First-principles data

ordered W0.5Mo0.5S2, nanosheet, +1.5% uniaxial strain along the shortest lattice vector, other dimensions fixed | HSE06 | calculated band gap 2.1 eV